Simulation summary

Calculations on the (10-11) trigonal In2Au2Sn surface in P-3m1 (10.1 Å thick) with DFT-r2SCAN yield an electron work function of 4.35 eV.
With TM, we obtain for niobium-site tantalum in a sheet of NbAsSe5 (substitution level 1/4) (remark: doubtful: the k-mesh, or the interpolation on it, may be too coarse) an electron work function of 4.73 eV.
Calculations on the (001) monoclinic Zr2Ti2N3 surface in C2/m (10.2 Å thick) with DFT-r2SCAN yield an electron work function of 3.56 eV.
With DFT-PBEsol, we obtain for a film with its surfaces parallel to the (001) planes of Ti2Co (approximately 10 Å thick, {100} in cubic notation) an electron work function of 4.24 eV.